Formula & System & Theory & Remark & Ionization potential [eV] \\
\hline
GaS & 2D slab, +1.6% in-plane uniaxial strain perpendicular to the shortest lattice vector & r²SCAN & - & 6.47 \\
PbTe & sheet & optB88-vdW & - & 4.78 \\
ordered W$_{0.5}$Mo$_{0.5}$STe & 2D slab, biaxial strain ε$_∥$ = +1.2% & r²SCAN & - & 5.29 \\
AlGa$_5$Se$_6$ & 2D slab, biaxial strain ε$_∥$ = -1.5% & HSE06@PBE & doubtful & 6.31 \\
Bi$_2$Se$_2$Te & 2D slab, biaxial strain ε$_∥$ = -1.6% & HSE06@PBE & - & 6.05 \\
Ga$_2$SbAsSe$_3$Te$_3$ & 2D slab & GGA-PBEsol & doubtful & 5.32 \\
ordered Sn$_{0.5}$Ge$_{0.5}$Se$_{0.5}$Te$_{0.5}$ & 2D slab, ΔL/L$_0$ = +1.6% along the in-plane direction orthogonal to a shortest lattice vector, other dimensions clamped & rSCAN & doubtful & 4.10 \\
GeBiSbTe4 & sheet & GGA-PBE & doubtful & 5.04 \\